Computed values

Compound; Symmetry; Method; Lowest zone-center optical phonon frequency (negative if imaginary) [cm⁻¹]
CoAl2; P-3m1; PBEsol; 172.1
HfNbAl6; C2/m; PET-MAD-S 1.6 (machine-learned potential); 146.8
VWMoSi6; Fmm2; PET-MAD-S 1.6 (machine-learned potential); 153.6
Co2Cu; I4/mmm; EAM (force field); 161.1